## 4H-SiC, silver substituting for silicon (Ag_Si), hexagonal Si position in the 4H lattice, charge q = -1, 2 unpaired e⁻, free-carrier scattering omitted, defects at 1E20/cm3, directional avg.
PBEsol (partly with r2SCAN force constants) + T-matrix and Boltzmann transport results
remark: the same calculation in r2SCAN missed its lab check on dopants that give free carriers; the defect's scattering is probably a little low; leaves out scattering by the defect's spin or reorientation; may not be converged in the phonon mesh; rough, as its electronic state depends on the k-points; the force constants are rough; sensitive to a small gap between the defect's levels
reduction of the lattice thermal conductivity at 300 K: 74 %
added thermal resistivity at 300 K: 6.6 m K/kW